r2SCAN on r2SCAN+rVV10 geometries run on clean Ru(0001) surface, surface Ru atom (bonded to 9 Ru, and to S of the adsorbate; 0.1 Å above the adsorbate-free surface's top heavy atom) beside intact adsorbed COS, coverage 0.99 per nm² (remark: at best metastable, as a reacted form is lower) finished: ground-state QTAIM charge of Ru = -0.01 e, QTAIM charge of Ru in the presence of the core hole, including the hole's charge = -0.28 e